Q: What does HSE give for an O vacancy near the interface of HfO2 on GaAs(110) (0.8 Å into the amorphous HfO2 from interface 1, the upper (110) face of GaAs against HfO2, at a site bonded to 1 Ga + 2 Hf) (remark: one site in one model; one charge is only metastable; this method missed its lab check)?
A: The thermodynamic charge-state transition energy (+1/0) from the valence band top of GaAs is -0.28 eV, the conduction band minimum of GaAs minus the (+1/0) charge transition level is 1.53 eV, the +1/0 CTL referenced to the VBM of amorphous HfO$_{2}$ is 3.20 eV and the (+1/0) charge transition level below the CBM of amorphous HfO$_{2}$ is 2.35 eV.

Q: What does TASK give for interstitial H near the Al$_{2}$O$_{3}$–GaAs(001) interface (As-terminated GaAs) (2.4 Å into the GaAs from interface 2, the lower As-terminated (001) face of GaAs against Al2O3, bonded to 1 As at charge +1, bonded to 1 Ga at charge -1) (remark: one site in one model; one charge is only metastable; its depth differs with its charge; the same calculation in HSE06 missed its lab check)?
A: The thermodynamic charge-state transition energy (+1/0) from the valence band top of GaAs is 2.15 eV and the thermodynamic charge-state transition energy (0/-1) from the valence band top of GaAs is -0.09 eV.